Computed values

At the PBE level, 2H-SiC in P6_3mc (initial structure: wurtzite) (remark: doubtful: it includes the strain energy of another functional's geometry) shows a ΔE relative to Cm of -264.5 meV atom⁻¹.
According to r2SCAN, zinc-blende Si0.5Ge0.5 in F-43m has a ΔE relative to Cm of -8.82 meV atom⁻¹.
At the r²SCAN+rVV10 level, MgZnO2 in P3m1 (remark: doubtful: it includes the strain energy of another functional's geometry) shows a ΔE relative to Cm of -0.11 meV atom⁻¹.
At the PET-OMat-S+D3(BJ) (machine-learned potential) level, ordered ZnS0.5Se0.5 in P-4m2 shows a ΔE relative to Cm of 3.11 meV atom⁻¹.